compound	system	functional	remark	log10 P at 25 °C for that cell (dilute-gas permeability P in mol/(m·s·Pa))	log10 P at 200 °C for that cell (dilute-gas permeability P in mol/(m·s·Pa))	log10 P at 400 °C for that cell (dilute-gas permeability P in mol/(m·s·Pa))	log10 P at 900 °C for that cell (dilute-gas permeability P in mol/(m·s·Pa))
amorphous SiO2 (densified)	one NO molecule, at one supercell's bottleneck, ringed by 8 Si and 8 O atoms and centred 1.68 Å from the nearest atom of the empty host, with a closest N–O contact of 2.36 Å	transition-state theory on r2SCAN+rVV10	not checked against measurements; the glass is a bond-switching model; the search can miss sites where the gas takes an electron or reacts; a lower path may be missing; uncertain by an order of magnitude or more; a real film may be far more permeable	-39.2	-30.6	-26.1	-21.5